DFT results

Task: estimate the r²SCAN+D3(BJ)-ATM+SOC result for In$_3$GaSe$_4$I$_4$ [P1] (remark: doubtful: it includes the strain energy of another functional's geometry).
Answer: excess enthalpy over a mechanical mixture of C2/m GaSeI and C2/m InSeI 2.854 meV/atom